Computed values

According to r2SCAN, a Zn atom (bonded to 4 O; 3.93 Å from the defect) at interstitial H (charge -1; as a hydroxyl; nearest metals Zn at 2.4 Å, Zn at 2.5 Å, Zn at 2.5 Å, Zn at 2.6 Å and Ga at 2.8 Å) in amorphous GaZnO_x (Ga/Zn = 1/5) (remark: not checked against measurements; a learned potential made the glass; metals trap two of the electrons, and in HSE06 such forms are almost never as stable as charge +1; includes a lasting rearrangement of the glass; without the cell's charged background, about 0.2 eV higher per unit of positive charge; with the core hole its sign may differ) has an initial-state Zn 1s binding-energy shift (relative to its element's mean in the defect-free film) of -0.06 eV and an initial-state Zn 1s binding-energy shift (relative to the same atom without the defect) of -0.28 eV.